First-principles data

With HSEsol, we obtain for Co5Al6 [Immm] a calculated E_g of 0.00 eV. Calculations on YNaSn2S4 [P2/m] with r2SCAN50 yield a calculated E_g of 3.32 eV. Calculations on W2Fe3Si [P63/mmc] (spins parallel) with rMS-RPBEl yield a calculated E_g of 0.00 eV. Calculations on Hf4AlC2Se [P-6m2] (+1.5% biaxial strain in the (0001) plane, other dimensions held) with optB86b-vdW yield a calculated E_g of 0.00 eV. Calculations on Ti2MoS2Se4 [P3m1] with HSEsol yield a calculated E_g of 0.33 eV. Calculations on Cs2Rb2KCuSb2 [R-3m] (+2% biaxial strain in the (10-10) plane, other dimensions held) with HSE06 yield a calculated E_g of 1.16 eV. With HSE06, we obtain for HgSnS [Cmcm] (at 1.5 GPa) a calculated E_g of 0.00 eV. With evGW@r2SCAN, we obtain for InBrI2 [P-1] (at 4 GPa) a calculated E_g of 2.47 eV. With LDA, we obtain for Cu3AsS3Se [Cm] (-2.25% biaxial strain in the (010) plane, other dimensions held) a calculated E_g of 0.00 eV. With HSE06+D3(BJ), we obtain for lead tetrafluoride [I-43m] (at 2 GPa) a calculated E_g of 1.78 eV. Calculations on ordered K0.5Rb0.5SeO4F [P1] (-3% biaxial strain in the (010) plane, other dimensions held) with HSEsol yield a calculated E_g of 5.15 eV. Calculations on Si3ZrO8 [P-42m] with PBEsol yield a calculated E_g of 3.64 eV.